First-principles data

- Be2GaAsTe2 (P3m1): r2SCAN+rVV10 calculated band gap 1.57 eV
- Bi7Se9Br3 (P3, #143): DFT-HSE06 calculated least direct gap 1.72 eV
- Mg(ClO4)(O2) (F222, #22): DFT-r2SCAN volume 11.5 Å³ per atom
- NiAlO2 (nickel aluminum oxide) (P63/mmc, #194): DFT-HSE06 calculated band gap 0.00 eV
- Ta-Nb-W compound Ta2Nb2W3 (I4/mmm, #139), without spin polarization: DFT-r2SCAN density 15.37 g/cm³, states at Fermi level 0.924 per eV per atom
- ZrFe2P2 (zirconium iron phosphide) (Pnma, #62), without spin polarization: DFT-r2SCAN bulk modulus 222 GPa
- antiperovskite Co3SnC: DFT-r2SCAN density 9.13 g/cm³, energy above competing phases 148 meV/atom, cohesive energy 4.86 eV/atom, states at Fermi level 0.33 per eV per atom
- LiAcZrO4 (P4/nmm): DFT-PBEsol density 6.55 g/cm³
- Cd3GaSb3 (P21/c): r2SCAN+rVV10 volume 29.4 Å³ per atom
- Ti-Pd-Cd compound Ti6PdCd2 (I4/mmm, #139), without spin polarization: DFT-r2SCAN shear modulus 47 GPa, Young's modulus 126 GPa
- Cd2AuScTe4 (cadmium gold scandium telluride) (R-3m, #166), start: r²SCAN: GW (G₀W₀@r2SCAN) calculated band gap 2.05 eV
- CaPd2AuGe (calcium palladium gold germanide) (P4/nmm, #129): DFT-r2SCAN density 9.05 g/cm³, cohesive energy 4.17 eV/atom, states at Fermi level 0.38 per eV per atom
- Ba-Ca-Sn compound BaCaSn (Pnma, #62), temperature: 300, doping: 20: a relaxation time of 10 fs in r2SCAN with spin-orbit coupling peak power factor with electrons at 300 K for 10 fs 3.0 μW/(cm K²), peak power factor with holes at 300 K for 10 fs 8.4 μW/(cm K²)
- Fe2ScF9 (iron scandium fluoride) (P-3m1, #164): r2SCAN+U spin polarisation of a current along its best direction 0.0 %, largest altermagnetic splitting 0.00 eV, mean altermagnetic splitting 0.000 eV
- Li2CrCl2F2 (Fdd2, #43): r2SCAN+U net magnetic moment 0.00 μB per atom
- Mn2GeO6 (P-421m, #113): DFT-r2SCAN net magnetic moment 0.00 μB per atom
- MnFeO2(OH)2 (Cc, #9): r2SCAN+U largest atomic moment 3.92 μB, magnetisation 0.00 T, lead of parallel spins over the best other order -97.7 meV per magnetic atom
- TaCl4 (C2/m): DFT-r2SCAN density 4.09 g/cm³, energy above competing phases 16 meV/atom, cohesive energy 4.20 eV/atom [experiment: density 4.35 g/cm³ (monoclinic)]
- BaAuF (barium gold fluoride) (P21/m, #11): DFT-PBE formation energy -2.24 eV per atom
- Cs2TlAgF6 (cesium thallium silver fluoride) (Fm-3m, #225): r2SCAN+rVV10 volume 18.8 Å³ per atom
- Cs4RbBr5 (R-3m): HSEsol calculated band gap 5.54 eV
- TiPtSi (titanium platinum silicide) (F-43m, #216): r2SCAN+rVV10 formation energy -1.04 eV per atom
- GdTa2V2C5 (gadolinium tantalum vanadium carbide) (R-3m, #166): DFT-r2SCAN bulk modulus 257 GPa
- Be(BF4)F (Pnma, #62): DD-r2SCANH excess of the least direct gap over the band gap by DD-r2SCANH 0.02 eV